cubic CdCl3Cs (Pm-3m), neutral native Cs interstitial (Cs_i), relative to the pure elements, supercell of 40 atoms
functional: PBEsol
formation energy: 0.09 eV

PbS2Sn (Pmmm), Cl substituting for S (Cl_S) (next to 2 Pb and 4 Sn), 1 in every 12 substituted
functional: PBEsol
substitutional energy: -0.06 eV

Al3Co4Ti2 (P-3m1), neutral missing Ti atom (V_Ti), relative to the pure elements, supercell of 36 atoms
functional: PBEsol
formation energy: 2.80 eV

AgScTe2 (P-3m1), (10-10) surface plane, 10.8 Å thick film
functional: r²SCAN
computed minimum vertical band gap: 0.718 eV

ordered K0.4Li0.6Br (C2/m), (010) surface plane, 6.3 Å thick film
functional: HSE06
EA: 1.66 eV

Cd2OS (Cm), (010) surface plane, 3.9 Å thick film
functional: r²SCAN
ionization potential: 6.26 eV

chalcopyrite GeSb2Zn
functional: MACE-MPA-0 (machine-learned potential)
K0: 48 GPa

InAl2Ga2Sb5 (Imm2)
functional: MACE-MPA-0+D3(BJ) (machine-learned potential)
K0: 54 GPa

Na2ScO6I (R-3), Br substituting for I, 1 in 4
functional: HSE06
computed maximum bandgap in the neighbourhood of the Fermi energy: 3.073 eV
computed ε(lowest unoccupied) − ε(highest occupied): 3.073 eV

2H-NiO3Sr
functional: r²SCAN
enthalpy of formation: -1.94 eV per atom

HoAu2 (I4/mmm), (001) surface, 4.5 Å film
functional: PBEsol+SOC
largest local magnetic moment (spin contribution): 3.371 Bohr magnetons
maximum on-site orbital magnetic moment (absolute value): 3.817 Bohr magnetons

C3HfNbV (P3m1), (11-20) surface plane, 7.8 Å thick film
functional: r2SCAN+rVV10+SOC
mean density of states in a window of roughly ±0.2 eV centred on EF: 0.362 states/eV per atom

ScBiS2, (010) film, about 7 Å thick ({11-20} on the underlying hexagonal axes)
functional: r²SCAN
computed minimum vertical band gap: 0.410 eV

GdPt2Si2 (P4/nmm), (100) surface, 4.2 Å film
functional: HSEsol
E_vac − EF: 4.36 eV

CaZn (Pm-3m)
functional: HSE06
computed band gap: 0.00 eV

Ta3S4 (P63/m), (0001) surface, 8.3 Å film
functional: r²SCAN
average nearest-neighbour interatomic distance: 2.424 angstrom
slab thickness d between the centres of the outermost atoms: 7.067 angstrom
shortest interatomic distance: 2.301 angstrom